At the PET-OMat-S (machine-learned potential) level, the (10-10) surface of CaPtAl (P-62m) (5.9 Å film) shows a surface formation energy of 0.92 J m⁻².